Computed values

DFT-r2SCAN predicts that Li₂Cr₂O₇·2H₂O (C2/c, #15) has a CBM effective mass of 6.70 m_0.
DFT-r2SCAN predicts that Sc3Pd4Ag (R-3m) has an unscreened Drude plasma frequency ħω_p of 5.15 eV, a minimum principal-axis bare plasma energy ħω_p,min of 5.09 eV, a lowest plasmon excitation energy of 10.05 eV, a Q_LSP (−ε′/ε″) at 633 nm of 0.29, a solar absorptivity of the opaque material of 39 % and a T_vis of a 10 nm film of 48 %.
r2SCAN+rVV10 shifted to the HSE06 gap predicts that Fr1 Li1 Te2 Zn1 (I4̄m2, #119) has a refractive index in the long-wavelength limit of 2.41, an ε_inf of 5.80, a n at 589 nm of 2.62, a long-wavelength Δn of 0.053, a birefringence at a wavelength of 589 nm of 0.086 and an optical absorption edge at 1 μm⁻¹ (direct transitions only) of 2.38 eV.
r2SCAN+rVV10 gives Tl3LaSm2Te6 (C2/m) a density of states effective mass for electrons of 2.1 m_0, a conduction-band effective DOS at 300 K of 7.5e+19 per cm³, an energy offset of the second conduction band from the first of 0.11 eV, a hole effective mass of 0.25 m_0, a hole DOS mass m_dh of 0.24 m_0 and an effective density of states at the valence band edge at 300 K of 2.9e+18 per cm³.
DFT-r2SCAN predicts that Ti4GeN2 (Cmcm) has a bulk modulus B of 201 GPa.
r2SCAN+rVV10 predicts that Br5 Cl1 Cs2 Sn1 (I4mm, #107) has a density of states effective mass for electrons of 0.40 m_0, a conduction-band effective DOS at 300 K of 6.2e+18 per cm³, an energy offset of the second conduction band from the first of 3.98 eV, a hole effective mass of 1.4 m_0, a hole DOS mass m_dh of 2.9 m_0 and an effective density of states at the valence band edge at 300 K of 1.2e+20 per cm³.
DFT-r2SCAN predicts that Ga3 Ge1 La2 (P6̄m2, #187) has an atomic volume of 23.6 Å³/atom.
r2SCAN+rVV10 gives ordered MgTe₀.₈S₀.₂ (I4̄m2, #119) an elastic constant C11 of 66.2 GPa, an elastic constant C12 of 25.9 GPa, an elastic constant C13 of 36.5 GPa, an elastic constant C33 of 47.7 GPa, an elastic constant C44 of 19.6 GPa and an elastic constant C66 of 10.2 GPa.
DFT-r2SCAN predicts that Al2 Ni1 (I4/mcm, #140) has an atomic volume of 13.6 Å³/atom.
DFT-r2SCAN predicts that Cr2 Ga1 V6 (C2/m, #12) has a D(E_F) of 0.88 per eV per atom.
r2SCAN+rVV10 predicts that CsBeVSe3 (Cmcm) has a density of states effective mass for electrons of 3.3 m_0, a conduction-band effective DOS at 300 K of 1.5e+20 per cm³, a ΔE to next CB (same spin) of 0.97 eV, a hole effective mass of 1.0 m_0, a hole DOS mass m_dh of 2.0 m_0 and an effective density of states at the valence band edge at 300 K of 7.3e+19 per cm³.
DFT-r2SCAN gives Bi4Ti3O12 (Aea2) a bulk/shear modulus ratio of 1.97, a longitudinal wave velocity of 4.06 km/s, a shear sound velocity of 2.24 km/s, a Debye sound velocity v_D of 2.49 km/s, a Debye temp. of 315 K and a κ_min of 0.85 W m⁻¹ K⁻¹.
DFT-r2SCAN gives Ac1 In2 Mg2 (I4/mmm, #139) a D(E_F) of 0.32 per eV per atom.
DFT-r2SCAN gives Al2 Co2 Fe1 Hf2 Ir1 (P4̄m2, #115) a ⟨V_Bader⟩(Hf) of 12.4 Å^3, a ⟨V_Bader⟩(Fe) of 17.4 Å^3, a ⟨V_Bader⟩(Co) of 15.7 Å^3, a ⟨V_Bader⟩(Ir) of 25.1 Å^3 and a ⟨V_Bader⟩(Al) of 7.4 Å^3.
r2SCAN+rVV10 gives C12H6N2S4 (P21/c) a principal EFG component V_zz at the N site of -7.42 ×10²¹ V/m², an EFG asymmetry (N) of 0.23, an abs(C_Q) for N of 3.67 MHz and a maximum nitrogen nuclear quadrupole resonance (NQR) frequency of 2.96 MHz.
r2SCAN+rVV10 shifted to the HSE06 gap predicts that C₄H₃NO₃ (P2₁/c, #14) has a RI at 589 nm (vibration direction 12° from a) of 1.60, a refractive index n_b at 589 nm of 1.83 and a principal refractive index at 589 nm (axis inclined 26° to c) of 1.92.